Calculated properties

MACE-MPA-0 (machine-learned potential) run on ordered Ta₀.₅Nb₀.₅W₀.₅Mo₀.₅ (I4/mmm, No. 139), -1.5% (001) biaxial strain (remark: without LO-TO splitting) finished: highest zone-center phonon = 235 cm⁻¹
r2SCAN run on TaIr₅ intermetallic (Cmmm, No. 65), +1.5% (001) biaxial strain (remark: without LO-TO splitting) finished: highest zone-center phonon = 198 cm⁻¹
PET-OMat-S (machine-learned potential) run on cesium gold iodide (Cs₃Au₂I) (Immm, No. 71), ε = -3% along [001], all other strain components zero (remark: without LO-TO splitting) finished: highest zone-center phonon = 71 cm⁻¹
r2SCAN run on MgZn4SeTe4 (R3m), at 4 GPa (remark: without LO-TO splitting) finished: highest zone-center phonon = 326 cm⁻¹
BEEF-vdW run on Ba₂AuO₂Br (R-3m, No. 166) (remark: without LO-TO splitting) finished: highest zone-center phonon = 533 cm⁻¹
r2SCAN run on sodium lithium tantalum sulfide (Na₂LiTaS₄) (P-42m, No. 111), ε = +2% along [100], all other strain components zero (remark: without LO-TO splitting) finished: highest zone-center phonon = 442 cm⁻¹
r2SCAN run on Li2NaZnF6 (Fm-3m) (remark: without LO-TO splitting) finished: highest zone-center phonon = 543 cm⁻¹
r2SCAN run on Ti4NbWAl6 (C2/m) (remark: without LO-TO splitting) finished: highest zone-center phonon = 343 cm⁻¹